{"formula": "Zn3CaSeTe3", "sg": "R3m", "xc": "DFT (LDA)", "average volume per atom [Å3/atom]": 28.9}